Calculated properties

[DD-PBE0+SOC] BaCaIn2Al2Te8 [P422]: calculated smallest direct gap = 1.451 eV